formula; symmetry; case; theory; result
rhombohedral TiMoC; R-3m; constrained to the TiNbC lattice; hybrid DFT (HSE06); density of electronic states g(E) within roughly 0.2 eV on either side of the Fermi level 0.631 states/eV per atom
tetragonal LuCoIrGe2; I-4m2; ε_biax = +1.5% in the (001) plane; DFT (r2SCAN); "density of electronic states g(E) within roughly 0.2 eV on either side of the Fermi level 0.422 states/eV per atom; strain energy Es 6.190 meV atom⁻¹; average in-plane normal stress (+ tensile, − compressive) 3.856 GPa"
Ag2La2ON3; Pm; -; DFT-PBEsol; "density of electronic states g(E) within roughly 0.2 eV on either side of the Fermi level 0.510 states/eV per atom; modulus of rigidity (Hill average) 52.03 GPa; modulus of elasticity (Hill average) 134.5 GPa; Hill-averaged Poisson ratio 0.292; isotropic aggregate VP 4.732 km/s; transverse elastic wave velocity in the polycrystal 2.563 km/s"
MgPdCuGa; F-43m; -; hybrid DFT (HSE06); "density of electronic states g(E) within roughly 0.2 eV on either side of the Fermi level 0.243 states/eV per atom; average Fermi velocity 13.47 10⁵ m/s"
hexagonal Zr3Ag2PdAl3; P-62m; constrained to the Zr3Rh2PdAl3 lattice; DFT-PBEsol; density of electronic states g(E) within roughly 0.2 eV on either side of the Fermi level 0.498 states/eV per atom
Ta2MoAsP2; Amm2; -; DFT-PBEsol; "density of electronic states g(E) within roughly 0.2 eV on either side of the Fermi level 0.447 states/eV per atom; modulus of rigidity (Hill average) 127.1 GPa; modulus of elasticity (Hill average) 317.3 GPa; ħω_p (directional average) 3.715 eV; orientation-averaged ρλ product 15.48 10⁻¹⁶ Ω m²; Hill-averaged Poisson ratio 0.248"
cubic VZn7; Fm-3m; -; rSCAN; density of electronic states g(E) within roughly 0.2 eV on either side of the Fermi level 0.310 states/eV per atom
Cu2TiP2; P-3m1; on the lattice of Cu2HfP2; TPSS; density of electronic states g(E) within roughly 0.2 eV on either side of the Fermi level 0.233 states/eV per atom
tetragonal Sr2IrZnC; P4/mmm; -; DFT (r2SCAN); "density of electronic states g(E) within roughly 0.2 eV on either side of the Fermi level 0.466 states/eV per atom; ħω_p (directional average) 4.453 eV; Drude ħω_p (ab-plane component) 3.324 eV; Drude plasma frequency for light polarized along c 6.114 eV; orientation-averaged ρλ product 16.24 10⁻¹⁶ Ω m²; resistivity–mean free path product in the basal plane 24.85 10⁻¹⁶ Ω m²"
cubic Hf3ZrCN3; Pm-3m; -; OFR2; density of electronic states g(E) within roughly 0.2 eV on either side of the Fermi level 0.275 states/eV per atom
Ti2FeIr2PdAl2; P-4m2; -; r2SCAN-L; "density of electronic states g(E) within roughly 0.2 eV on either side of the Fermi level 0.473 states/eV per atom; DOS spin polarization near EF 36.74 %; largest local spin magnetic moment μ_spin 1.069 μ_B"
Ba2Al4Si3Ge; P-4m2; -; PBEsol+D3; density of electronic states g(E) within roughly 0.2 eV on either side of the Fermi level 0.362 states/eV per atom
trigonal LiTiTe2; P-3m1; -; DFT (LDA); "density of electronic states g(E) within roughly 0.2 eV on either side of the Fermi level 0.675 states/eV per atom; average Fermi velocity 3.209 10⁵ m/s; largest local spin magnetic moment μ_spin 0.000 μ_B"
orthorhombic Zr2ZnIn; Pmmm; -; DFT-PBEsol; "density of electronic states g(E) within roughly 0.2 eV on either side of the Fermi level 0.717 states/eV per atom; average Fermi velocity 3.716 10⁵ m/s; modulus of rigidity (Hill average) 45.52 GPa; modulus of elasticity (Hill average) 119.7 GPa; ħω_p (directional average) 4.157 eV; orientation-averaged ρλ product 13.06 10⁻¹⁶ Ω m²"
tetragonal ScZrCdZn; P4mm; -; PBEsol+SOC; density of electronic states g(E) within roughly 0.2 eV on either side of the Fermi level 0.896 states/eV per atom
hexagonal ordered Hf0.5Zr0.5Ni2Al; P-6m2; -; r2SCAN+rVV10; density of electronic states g(E) within roughly 0.2 eV on either side of the Fermi level 0.625 states/eV per atom
PtSb2; Fm-3m; -; rev-vdW-DF2; density of electronic states g(E) within roughly 0.2 eV on either side of the Fermi level 0.360 states/eV per atom
TaMoB2; Amm2; -; r2SCAN+SOC; "density of electronic states g(E) within roughly 0.2 eV on either side of the Fermi level 0.360 states/eV per atom; average Fermi velocity 5.754 10⁵ m/s"
orthorhombic TaCu2; Immm; -; DFT (r2SCAN); "density of electronic states g(E) within roughly 0.2 eV on either side of the Fermi level 0.314 states/eV per atom; average Fermi velocity 5.421 10⁵ m/s; ħω_p (directional average) 4.884 eV; orientation-averaged ρλ product 15.33 10⁻¹⁶ Ω m²"
orthorhombic Nb2NiSi2; Immm; -; DFT (LDA); density of electronic states g(E) within roughly 0.2 eV on either side of the Fermi level 0.292 states/eV per atom
ZrVSe2Te2; P2/m; -; r2SCAN+rVV10+SOC; "density of electronic states g(E) within roughly 0.2 eV on either side of the Fermi level 0.341 states/eV per atom; largest local spin magnetic moment μ_spin 1.707 μ_B; maximum absolute local orbital moment 0.016 μ_B"
monoclinic AlB3N3Sb; Cm; -; DFT-PBEsol; density of electronic states g(E) within roughly 0.2 eV on either side of the Fermi level 0.107 states/eV per atom
Eu2Pd3; Immm; -; DFT (r2SCAN); "density of electronic states g(E) within roughly 0.2 eV on either side of the Fermi level 3.399 states/eV per atom; DOS spin polarization near EF 92.45 %; modulus of rigidity (Hill average) 24.78 GPa; modulus of elasticity (Hill average) 67.26 GPa; largest local spin magnetic moment μ_spin 6.829 μ_B; Hill-averaged Poisson ratio 0.357"
tetragonal TiW; P4/nmm; -; SG4; "density of electronic states g(E) within roughly 0.2 eV on either side of the Fermi level 1.450 states/eV per atom; average Fermi velocity 3.256 10⁵ m/s"